Simulation summary

amorphous phase of In-Ga-Zn-O with 1:1:4 cation stoichiometry, Zn atom (bonded to 4 O; 3.56 Å from the defect) at an O vacancy with one H 2.9 Å away (charge -1; as H on metal; the missing O was bonded to 4 Zn; the metals nearest to the vacant site are Zn at 1.1 Å, Zn at 1.6 Å, Zn at 2.2 Å, Zn at 3.2 Å and Zn at 3.3 Å) by DFT (r2SCAN) (remark: not checked against measurements; a learned potential made the glass; metals trap two of the electrons, and in HSE06 such forms are almost never as stable as charge +1; includes a lasting rearrangement of the glass; without the cell's charged background, about 0.2 eV higher per unit of positive charge; with the core hole its sign may differ) -> Zn 1s XPS binding energy shift (initial-state approximation) referenced to the mean of all Zn sites in the defect-free film -0.38 eV, change in the atom's initial-state Zn 1s binding energy on introducing the defect -0.04 eV
amorphous InZnO_x (In/Zn = 1/3), Zn atom (bonded to 4 O and 1 H; to 4 O without the defect; 1.74 Å from the defect) at an O vacancy holding two H (charge +2; as one H on metal and a hydroxyl; the missing O was bonded to 3 In and 1 Zn; nearest metals Zn at 1.7 Å, In at 2.0 Å, In at 2.6 Å, In at 3.0 Å and In at 3.6 Å) by DFT (r2SCAN) (remark: not checked against measurements; a learned potential made the glass; without the cell's charged background, about 0.2 eV higher per unit of positive charge; with the core hole its sign may differ) -> Zn 1s XPS binding energy shift (initial-state approximation) referenced to the mean of all Zn sites in the defect-free film 0.49 eV, change in the atom's initial-state Zn 1s binding energy on introducing the defect 0.29 eV
amorphous InZnO_x (In/Zn = 2/1), Zn atom (bonded to 3 O; to 4 O without the defect; 2.75 Å from the defect) at interstitial H (charge -1; as a hydroxyl; nearest metals In at 2.4 Å, In at 2.6 Å, Zn at 2.7 Å, Zn at 2.7 Å and In at 2.8 Å) by DFT (r2SCAN) (remark: not checked against measurements; a learned potential made the glass; it may ionize in a larger cell; metals trap two of the electrons, and in HSE06 such forms are almost never as stable as charge +1; without the cell's charged background, about 0.2 eV higher per unit of positive charge; with the core hole its sign may differ) -> Zn 1s XPS binding energy shift (initial-state approximation) referenced to the mean of all Zn sites in the defect-free film 0.66 eV, change in the atom's initial-state Zn 1s binding energy on introducing the defect 0.87 eV
amorphous GaZnO_x (Ga/Zn = 5/1), Zn atom (neighbours O at 1.91, 1.95, 1.99 and 2.03 Å; nearest metal Ga at 2.83 Å; 2.49 Å from the defect) at an O vacancy (charge +2; the missing O was bonded to 2 Ga and 1 Zn; nearest metals Ga at 2.0 Å, Ga at 2.1 Å, Zn at 2.5 Å, Ga at 3.6 Å and Zn at 3.7 Å) by DFT (r2SCAN) (remark: not checked against measurements; a learned potential made the glass; without the cell's charged background, about 0.2 eV higher per unit of positive charge; with the core hole its sign may differ) -> Zn 1s XPS binding energy shift (initial-state approximation) referenced to the mean of all Zn sites in the defect-free film 0.69 eV, change in the atom's initial-state Zn 1s binding energy on introducing the defect 0.69 eV
amorphous InZnO_x (In/Zn = 1/5), Zn atom (bonded to 3 O and 1 H; to 4 O without the defect; 1.89 Å from the defect) at an O vacancy holding two H (charge +2; as one H on metal and a hydroxyl; the missing O was bonded to 4 Zn; nearest metals Zn at 1.7 Å, Zn at 2.0 Å, Zn at 2.2 Å, Zn at 2.6 Å and In at 3.1 Å) by DFT (r2SCAN) (remark: not checked against measurements; a learned potential made the glass; includes a lasting rearrangement of the glass; without the cell's charged background, about 0.2 eV higher per unit of positive charge; with the core hole its sign may differ) -> Zn 1s XPS binding energy shift (initial-state approximation) referenced to the mean of all Zn sites in the defect-free film 0.76 eV, change in the atom's initial-state Zn 1s binding energy on introducing the defect 0.72 eV
amorphous GaZnO_x (Ga/Zn = 1/5), Zn atom (bonded to 4 O; 2.92 Å from the defect) at an O vacancy (charge 0; the missing O was bonded to 4 Zn; nearest metals Zn at 1.3 Å, Zn at 1.7 Å, Zn at 1.8 Å, Zn at 2.9 Å and Zn at 3.5 Å) by DFT (r2SCAN) (remark: not checked against measurements; a learned potential made the glass; with the core hole its sign may differ) -> Zn 1s XPS binding energy shift (initial-state approximation) referenced to the mean of all Zn sites in the defect-free film -0.25 eV, change in the atom's initial-state Zn 1s binding energy on introducing the defect -0.18 eV
amorphous InGaZnO4, Zn atom (bonded to 3 O; to 4 O without the defect; 1.71 Å from the defect) at an O vacancy holding one H (charge -1; as H on metal; the missing O was bonded to 1 In, 2 Ga and 1 Zn; nearest metals Ga at 1.5 Å, Zn at 1.7 Å, In at 2.4 Å, Ga at 2.5 Å and Ga at 2.9 Å) by DFT (r2SCAN) (remark: not checked against measurements; a learned potential made the glass; it may ionize in a larger cell; metals trap two of the electrons, and in HSE06 such forms are almost never as stable as charge +1; without the cell's charged background, about 0.2 eV higher per unit of positive charge; with the core hole its sign may differ) -> Zn 1s XPS binding energy shift (initial-state approximation) referenced to the mean of all Zn sites in the defect-free film 0.49 eV, change in the atom's initial-state Zn 1s binding energy on introducing the defect 0.53 eV
amorphous phase of In-Ga-Zn-O with 1:3:6 cation stoichiometry, Zn atom (bonded to 4 O; 3.73 Å from the defect) at an O vacancy (charge 0; the missing O was bonded to 1 Ga and 2 Zn; nearest metals Zn at 1.3 Å, Ga at 1.6 Å, Ga at 2.8 Å, Zn at 2.9 Å and Zn at 3.4 Å) by DFT (r2SCAN) (remark: not checked against measurements; a learned potential made the glass; with the core hole its sign may differ) -> Zn 1s XPS binding energy shift (initial-state approximation) referenced to the mean of all Zn sites in the defect-free film -0.03 eV, change in the atom's initial-state Zn 1s binding energy on introducing the defect -0.20 eV